Computed values

compound, space group, system, theory, result
trigonal TiTa2C3, P-3m1, "(01-12) slab, slab: large", the study of adsorption in BEEF-vdW (on RPBE's structures), spread of the adsorption energy of H over BEEF-vdW's ensemble 0.11 eV; spread of the adsorption energy of N over BEEF-vdW's ensemble 0.14 eV; spread of the adsorption energy of H less that of N over BEEF-vdW's ensemble 0.06 eV
trigonal Zr2TiC3, P-3m1, (10-12) slab, the study of adsorption in BEEF-vdW (on RPBE's structures), spread of the adsorption energy of H over BEEF-vdW's ensemble 0.12 eV; spread of the adsorption energy of OH over BEEF-vdW's ensemble 0.30 eV; spread of the adsorption energy of H less that of OH over BEEF-vdW's ensemble 0.36 eV
tetragonal NbSiP, P4/nmm, "(001) slab, slab: large", the study of adsorption in BEEF-vdW (on RPBE's structures), spread of the adsorption energy of H over BEEF-vdW's ensemble 0.06 eV
C54 titanium digermanide, Fddd, "(011) slab, slab: large", the study of adsorption in BEEF-vdW (on RPBE's structures), spread of the adsorption energy of H over BEEF-vdW's ensemble 0.09 eV; spread of the adsorption energy of N over BEEF-vdW's ensemble 0.34 eV; spread of the adsorption energy of H less that of N over BEEF-vdW's ensemble 0.34 eV